Computed values

[r2SCAN meta-GGA] orthorhombic Y2ThNi2 [Immm, #71], (114) surface plane, nonmagnetic calculation: workfunction = 2.9 eV
[r2SCAN+rVV10] Pt2ZnAl [P21], (100) surface: workfunction = 4.9 eV
[r2SCAN meta-GGA] CaPtIn2 [Cmcm], (130) surface: workfunction = 3.8 eV
[r2SCAN meta-GGA] rhombohedral Ti2CuAl3 [R-3m, #166], (11-23) surface plane: workfunction = 4.2 eV
[r2SCAN meta-GGA] monoclinic NaLi5Ni6Sn6 [P21/m, #11], (103) surface plane, nonmagnetic calculation: workfunction = 3.6 eV
[r2SCAN meta-GGA] orthorhombic La2Ir [Pnma, #62], (201) surface plane: workfunction = 2.4 eV
[r2SCAN meta-GGA] cubic Rh2ZnAl [Fm-3m, #225], (210) surface plane: workfunction = 4.3 eV
[r2SCAN meta-GGA] rhombohedral Y6Pt7Ag [R-3, #148], (11-20) surface plane: workfunction = 3.5 eV
[r2SCAN meta-GGA] Ca3Pt2 [P4/mbm], (211) surface: workfunction = 3.0 eV
[r2SCAN meta-GGA] CoNiSi4 [R-3m], (11-20) surface, no spin: workfunction = 5.0 eV
[r2SCAN+rVV10] Ru2VGe [Fm-3m], (211) surface: workfunction = 4.4 eV
[r2SCAN meta-GGA] tetragonal SmRh2Ge2 [I4/mmm, #139], (103) surface plane: workfunction = 4.2 eV
[r2SCAN meta-GGA] cubic Rh2MnSi [Fm-3m, #225], (331) surface plane: workfunction = 4.4 eV
[DFT (PBEsol)] orthorhombic Ti2Al5Ge [Cmmm, #65], (101) surface plane: workfunction = 4.2 eV
[r2SCAN meta-GGA] ScGa2O2 [R-3m], (0001) surface: workfunction = 3.9 eV
[r2SCAN meta-GGA] Hf5Si3 [P63/mcm], (11-22) surface: workfunction = 3.8 eV
[r2SCAN meta-GGA] orthorhombic Re2P [Pnma, #62], (101) surface plane: workfunction = 4.8 eV
[r2SCAN+rVV10] tetragonal Na2LaInPb4 [I4/mmm, #139], (103) surface plane: workfunction = 3.5 eV
[DFT-LDA] orthorhombic TaIr2 [Pnma, #62], (001) surface plane: workfunction = 4.3 eV
[r2SCAN meta-GGA] orthorhombic Sc2ReB3 [Cmcm, #63], (010) surface plane: workfunction = 3.0 eV
[r2SCAN meta-GGA] orthorhombic Pt2CuSi [Pnma, #62], (201) surface plane: workfunction = 5.2 eV
[r2SCAN meta-GGA] Cu3Ti-type Cu3Sn, (001) surface plane: workfunction = 4.6 eV
[r2SCAN meta-GGA] cubic NiCu3 [Pm-3m, #221], (211) surface plane, nonmagnetic calculation: workfunction = 4.7 eV
[r2SCAN meta-GGA] Heusler Co2TiGe, (211) surface plane: workfunction = 3.9 eV